DFT results

Formula, Case, Functional, Remark, "Energy change on filling the oxygen vacancy from ½F2 (charge 0 before and +1 after, Fermi level at the conduction band edge, negative if favourable) [eV]", "Energy change on filling the oxygen vacancy from ½F2 (charge +2 before and +1 after, Fermi level at the conduction band edge, negative if favourable) [eV]"
O-site F dopant in a-InGaZnO4 (3 K/ps quench), "O site with d(O–Ga) = 1.87 Å, d(O–Zn) = 2.06 Å, d(O–In) = 2.12 Å in the defect-free cell", HSE06 (relaxed in HSE06), a learned potential made the glass; not checked against measurements; one site in one model; includes a lasting rearrangement of the glass, -4.50, -4.74